Computed values

We ran r2SCAN shifted to the HSE06 gap on SrHF (P4/nmm) and found that its RI (long-wavelength limit) is 1.62, its optical permittivity ε$_{opt}$ is 2.61, its n at 589 nm is 1.64, its double refraction at long wavelengths is 0.024, its refractive-index anisotropy at 589 nm is 0.031 and its Abbe number is 33.
We ran r2SCAN+rVV10 shifted to the HSE06 gap on KCmS$_2$ (R$\bar{3}$m) and found that its RI (long-wavelength limit) is 2.24, its optical permittivity ε$_{opt}$ is 5.00, its n at 589 nm is 2.36, its double refraction at long wavelengths is 0.155, its refractive-index anisotropy at 589 nm is 0.210 and its Abbe number is 12.
We ran r2SCAN shifted to the HSE06 gap on ordered Rb$_{0.25}$Li$_{0.75}$TaO$_3$ (Im$\bar{3}$) and found that its RI (long-wavelength limit) is 2.15, its optical permittivity ε$_{opt}$ is 4.60, its n at 589 nm is 2.21, its Abbe number is 24, its direct optical absorption onset E$_{onset}$ at 1 μm⁻¹ is 4.52 eV and its calculated optical absorption onset relative to E$_g$ is 0.09 eV.
We ran r2SCAN shifted to the HSE06 gap on ScCmSe$_3$ (Cmcm) and found that its RI (long-wavelength limit) is 2.96, its optical permittivity ε$_{opt}$ is 8.77, its n at 589 nm is 3.42, its double refraction at long wavelengths is 0.094, its refractive-index anisotropy at 589 nm is 0.035 and its direct optical absorption onset E$_{onset}$ at 1 μm⁻¹ is 1.80 eV.
When Rb$_3$U$_2$Ge$_2$O$_{11}$ (P2$_1$/c) is calculated with r2SCAN+U shifted to the HSE06 gap, the RI (long-wavelength limit) is 1.75, the optical permittivity ε$_{opt}$ is 3.06, the n at 589 nm is 1.78, the double refraction at long wavelengths is 0.046, the refractive-index anisotropy at 589 nm is 0.054 and the Abbe number is 37.
We ran r2SCAN+U+rVV10 shifted to the HSE06 gap on CsWCl$_6$ (C2/c) and found that its RI (long-wavelength limit) is 2.09, its optical permittivity ε$_{opt}$ is 4.36, its n at 589 nm is 2.33, its double refraction at long wavelengths is 0.055, its refractive-index anisotropy at 589 nm is 0.078 and its direct optical absorption onset E$_{onset}$ at 1 μm⁻¹ is 1.49 eV.
We ran r2SCAN shifted to the HSE06 gap on MnGa2Se4 (I-4) and found that its RI (long-wavelength limit) is 2.51, its optical permittivity ε$_{opt}$ is 6.31, its n at 589 nm is 2.70, its double refraction at long wavelengths is 0.011, its refractive-index anisotropy at 589 nm is 0.009 and its direct optical absorption onset E$_{onset}$ at 1 μm⁻¹ is 2.77 eV.
We ran r2SCAN shifted to the HSE06 gap + SOC on CsNaTlSb (R3m) and found that its RI (long-wavelength limit) is 3.27, its optical permittivity ε$_{opt}$ is 10.7, its n at 589 nm is 3.59, its double refraction at long wavelengths is 0.632, its refractive-index anisotropy at 589 nm is 0.797 and its direct optical absorption onset E$_{onset}$ at 1 μm⁻¹ is 0.96 eV.
We ran r2SCAN+rVV10 shifted to the HSE06 gap on C$_{30}$H$_{15}$IN$_9$ (P1) and found that its RI (long-wavelength limit) is 2.53, its optical permittivity ε$_{opt}$ is 6.42, its double refraction at long wavelengths is 1.043, its refractive-index anisotropy at 589 nm is 1.539, its direct optical absorption onset E$_{onset}$ at 1 μm⁻¹ is 0.46 eV and its calculated optical absorption onset relative to E$_g$ is 0.02 eV.
When Fr$_2$PtS$_2$ (Immm) is calculated with r2SCAN+rVV10 shifted to the HSE06 gap, the RI (long-wavelength limit) is 2.37, the optical permittivity ε$_{opt}$ is 5.60, the n at 589 nm is 2.53, the double refraction at long wavelengths is 0.495, the refractive-index anisotropy at 589 nm is 0.658 and the direct optical absorption onset E$_{onset}$ at 1 μm⁻¹ is 2.72 eV.
When PuI$_2$Br (Immm) is calculated with r2SCAN+rVV10 shifted to the HSE06 gap, the RI (long-wavelength limit) is 1.97, the optical permittivity ε$_{opt}$ is 3.90, the n at 589 nm is 2.04, the double refraction at long wavelengths is 0.121, the refractive-index anisotropy at 589 nm is 0.154 and the direct optical absorption onset E$_{onset}$ at 1 μm⁻¹ is 3.19 eV.
We ran r2SCAN+rVV10 shifted to the HSE06 gap on ordered K$_{0.5}$Na$_{0.5}$BiCl$_4$ (P2/m) and found that its RI (long-wavelength limit) is 1.91, its optical permittivity ε$_{opt}$ is 3.65, its n at 589 nm is 1.98, its double refraction at long wavelengths is 0.103, its refractive-index anisotropy at 589 nm is 0.118 and its Abbe number is 19.